DFT results

Rb2NaInF6 (space group I4/m, tetragonal) by PBEsol (remark: without LO-TO splitting) → ω_max(Γ) 497 cm-1
MgScIrSi (space group F-43m) by PET-OMat-S (machine-learned potential) (remark: without LO-TO splitting) → ω_max(Γ) 333 cm-1